Computed values

InGaZnO₄ in the amorphous state, O atom (bonded to 2 In, 1 Ga and 1 Zn; to 1 In and 2 Ga without the defect; 2.39 Å from the defect) at an O vacancy holding one H (charge -1; as H on metal; the missing O was bonded to 1 In and 2 Ga; nearest metals Ga at 1.5 Å, Zn at 1.6 Å, Zn at 2.3 Å, Ga at 2.5 Å and Ga at 3.0 Å) by r2SCAN (remark: not checked against measurements; a learned potential made the glass; metals trap two of the electrons, and in HSE06 such forms are almost never as stable as charge +1; without the cell's charged background, about 0.2 eV higher per unit of positive charge; with the core hole its sign may differ) → initial-state O 1s core-level binding energy shift relative to the O average in the defect-free film -0.17 eV, O 1s binding energy shift without final-state effects, relative to the same atom in the absence of the defect -0.09 eV
monoclinic hafnium oxide (#14), Au_Hf center by HSE06 → nearest-neighbor Au-O distance (charge state -3) 1.97 angstrom, Au dopant offset from the lattice site at q = -3 1.22 angstrom
greenockite (cadmium sulfide), Wᵢ center by DD-RSH-CAM (remark: a lower state may be missing; a further charge may be stable; this method missed its lab check) → upper limit of the stable charge-state range 3 e, lowest value of q among the stable charge states 0.00 e
amorphous Al2O3 with 7.2 OH per nm², reaction Hacac → acac* + H* (by O-H scission; Hacac = acetylacetone (enol)), 1.11 nm² cell, gas at 10 Pa by transition-state theory on r2SCAN+rVV10 (remark: this method missed its lab check on sticking probabilities; a lower path may exist; one patch of a glass that a learned potential made; the slab has a lower form; with estimated vibrations) → log10 of the first-order pre-exponential factor for reaction of the adsorbed species in s⁻¹ at 250 °C 13.1, base-10 logarithm of the unimolecular rate constant from the adsorbed state in s⁻¹ at 250 °C 3.3
lone tungsten atom on a free-standing one-layer 1T-PtSe₂ membrane with one missing Se atom in the top face, where it lands from above by r2SCAN+rVV10 → QTAIM charge of W 1.07 e, Hirshfeld atomic spin moment, W 1.87 μ_B, net spin moment 2 μ_B, shortest W-Pt distance 2.46 angstrom
a-InGaZnO (In:Ga:Zn = 1:2:1), O atom (bonded to 3 In and 1 Zn at 2.05 to 2.26 Å), defect-free, quenched sample 3 by LAK on r2SCAN geometries (remark: such values missed their lab check; a learned potential made the glass) → C_Q (e²qQ/h) of ¹⁷O -2.50 MHz
Co(0001) with an adatom, reaction Co(CH3COO)* → Co(CH3COO)(g) at the added Co atom (originally bonded to 3 Co), 1.31 nm² cell by rev-vdW-DF2//r2SCAN+rVV10 (remark: not checked against measurements; its electronic state is in doubt) → ΔE_des of the etch product 4.17 eV
hafnon (hafnium silicate), V_Hf–V_O, in its lowest form at each charge by DD-r2SCAN (remark: the supercell may bias an open shell's anisotropy; not checked against measurements) → lowest principal elastic dipole moment at charge -3 and E_F = E_v (positive sign: defect expands the lattice) 8.1 eV, intermediate principal value of the elastic dipole tensor (positive = expansive) for charge state -3, Fermi level at the VBM 11.7 eV, largest eigenvalue of the defect force-dipole tensor at charge -3, with the Fermi level at the valence band edge (positive when the defect expands the lattice) 20.8 eV
zinc-blende ZnS(110), with one H2S for each top Zn, a third of them split into SH and H, band of the S-H stretch of SH2 bonded to Zn (mixed with the S-H stretch of SH bonded to Zn; the highest in wavenumber of 6 such; one mode per cell), 1.2 nm² cell by PBEsol (remark: not checked against measurements) → per-cell infrared absorption intensity for light polarized normal to the surface 0.0 km/mol
MeOH adsorbed on α-cristobalite SiO2(101) with 4.9 single silanols per nm², coverage 0.61 per nm², intact by ωB97M-V//r2SCAN+rVV10 (remark: the same calculation in r2SCAN+rVV10 missed its lab check) → adsorption energy (negative if bound) -0.76 eV
yttrium-doped HfO₂, monoclinic P21/c polymorph, 6.25% cation-site substitution, 1.56% of O sites vacant as compensation, clamped to the polar phase's (001) plane at -2% biaxial strain, in its own lowest orientation, one quasi-random Hf30Y2O63 cell by LDA (remark: not checked against measurements) → shortest pseudocubic lattice parameter 4.893 angstrom, intermediate pseudo-cubic cell parameter 5.090 angstrom, longest pseudocubic lattice parameter 5.307 angstrom
unimolecular decomposition RuO₃⁻ → O + RuO₂⁻ in vacuum by ωB97M-V//ωB97X-D3(BJ) (remark: not checked against measurements; unsure, as CCSD(T) disagrees) → dissociation energy at 0 K 4.79 eV